According to DFT-r2SCAN, URh3B (Pm-3m) has a real part ε<sub>1</sub> of the complex permittivity for 633 nm light of 6.7 and an imaginary part of the dielectric function at 633 nm of 24. At the DFT-r2SCAN level, CoPd6Cu5 (Immm) shows a n(Co 3d) per atom summed over filled states of 7.5, an E<sub>F</sub>-referenced center of mass of the occupied Co 3d partial DOS of -2.95 eV, a n(Pd 4d) per atom summed over filled states of 9.5, an E<sub>F</sub>-referenced center of mass of the occupied Pd 4d partial DOS of -2.64 eV, a n(Cu 3d) per atom summed over filled states of 9.8 and an E<sub>F</sub>-referenced center of mass of the occupied Cu 3d partial DOS of -2.03 eV. According to DFT-r2SCAN, La2In3 (Fdd2) has a N(E<sub>F</sub>) of 0.85 per eV per atom. According to DFT-r2SCAN, D019 Ti3In (P63/mmc) has an elastic shear modulus of 49.4 GPa, an elastic modulus (E) of 130 GPa, a Poisson's ratio (μ) of 0.31, a density ρ of 5.97 g/cc, an incompressibility K of 116 GPa and a Ranganathan–Ostoja-Starzewski anisotropy index of 0.32. At the DFT-r2SCAN level, Cu<sub>6</sub>TiNbS<sub>8</sub> (P-4m2) shows a Bader partial charge averaged over Cu sites of 0.51 e, a Bader partial charge averaged over Ti sites of 1.66 e, a Bader partial charge averaged over Nb sites of 1.72 e and a Bader partial charge averaged over S sites of -0.81 e. At the DFT-r2SCAN level, CaY5Se6 (C2/m) shows a mean Bader basin volume V<sub>Bader</sub> of Ca of 13.3 Å3, a mean Bader basin volume V<sub>Bader</sub> of Y of 16.3 Å3 and a mean Bader basin volume V<sub>Bader</sub> of Se of 32.4 Å3. According to r2SCAN+rVV10 shifted to the HSE06 gap, C<sub>15</sub>H<sub>21</sub>BrO<sub>2</sub> (P2<sub>1</sub>) has a photon energy hν at the 1 per micron onset of direct absorption of 5.05 eV, a theoretical excess of the optical onset over the energy gap of 0.03 eV, a photon energy hν at the 10 per micron onset of direct absorption of 5.08 eV, an α at 589 nm (direct transitions only) of 0.00 per μm and a η<sub>max</sub> of an ideal 0.5 μm thick solar cell (direct transitions only) of 0.0 %. According to r2SCAN shifted to the HSE06 gap, MgNH (magnesium imide) (P6/m) has a n<sub>o</sub>(589 nm) of 1.74 and a c-axis refractive index at 589 nm of 1.77. At the r2SCAN+rVV10 level, C<sub>13</sub>H<sub>18</sub>O<sub>6</sub> (C2) shows a n(C 2p) per atom summed over filled states of 2.7, a mean energy of the filled carbon 2p states measured from the valence band edge of -5.30 eV, a n(H 1s) per atom summed over filled states of 0.7, a mean energy of the filled hydrogen 1s states measured from the valence band edge of -5.26 eV, a n(O 2p) per atom summed over filled states of 4.3 and a mean energy of the filled oxygen 2p states measured from the valence band edge of -4.12 eV. At the r2SCAN+rVV10 level, Tc<sub>2</sub>Br<sub>8</sub>F (P-1) shows a formation enthalpy of -0.67 eV per atom. According to DFT-r2SCAN, CaIrIn<sub>4</sub> (Pmma) has an atomic volume of 23.2 Å³/atom. According to r2SCAN+rVV10 shifted to the HSE06 gap, Pu2NI3 (C2/m) has a n<sub>b</sub>(589 nm) of 2.33, an index of refraction for a-polarized light (589 nm) of 2.53 and a RI (λ = 589 nm, ⊥ ab plane) of 2.62.